| Formula | Symmetry | Case | Functional | Remark | Result |
|---|---|---|---|---|---|
| SiO2/Si0.75Ge0.25(001) stack with the Si0.75Ge0.25 coherently strained to silicon | - | Ge atom (bonded to 3 Si at 2.34 to 2.38 Å and 1 Ge at 2.42 Å; 2.4 Å from the defect's centre; 4.8 Å into the Si0.75Ge0.25 from the interface) at a Si vacancy (charge -1; spin moment 1 μB; 3.4 Å into the Si0.75Ge0.25 from the interface) in a stack | HSE06 ΔSCF | atoms' shifts narrowly missed their lab check; one small model of the interface; the alloy is an ordered stand-in; the mean of any spin-split line; atoms move off their sites; a bond of the stack has broken; the defect has rebonded away from its first site | Ge 2p XPS chemical shift relative to the average binding energy inside defect-free Si0.75Ge0.25 -0.51 eV |
| diamond-cubic germanium | Fd-3m, cubic | Bi_Ge-C_Ge, at the measured lattice, charge +1, atom: Ge with 1 C at 2.08 Å and 3 Ge at 2.48 to 2.50 Å, 2.1 Å from the defect | HSE06 ΔSCF on r2SCAN geometries | such values missed their lab check; one k-point can split like atoms by about 0.3 eV | Ge 2p core-electron binding energy shift (ΔCEBE) relative to the pristine lattice 0.56 eV |
| alpha-quartz germanium(IV) oxide | - | P_Ge-V_Ge, charge -1, atom: Ge with 5 O at 1.77 to 1.94 Å, 3.1 Å from the defect | HSE06 ΔSCF on r2SCAN geometries | such values missed their lab check | Ge 2p core-electron binding energy shift (ΔCEBE) relative to the pristine lattice -0.68 eV |
| hexagonal La2O3 | P-3m1 | F on O's site next to Ge on La's site, charge +2, on the O site with 6 La at 2.73 Å, atom: Ge with 4 O at 1.78 to 1.81 Å, part of the defect | HSE06 ΔSCF on r2SCAN geometries | such values missed their lab check | Ge 2p core-level shift with respect to Ge_La in the +1 charge state 0.07 eV |